According to transition-state theory on r2SCAN+rVV10, the reaction CH3* + H* → CH4(g) (recombinative desorption) at neighbouring atoms of two dimers in one row (Ge-CH3 and Ge-H) on otherwise H-covered Ge(001)-2×1 (2.56 nm² cell) (remark: this method missed its lab check on barriers) has a decadic logarithm of the kinetic constant for passing over the barrier, k in s⁻¹, at 300 °C of -8.6, a decadic logarithm of the kinetic constant for passing over the barrier, k in s⁻¹, at 400 °C of -5.3 and a decadic logarithm of the kinetic constant for passing over the barrier, k in s⁻¹, at 500 °C of -2.9.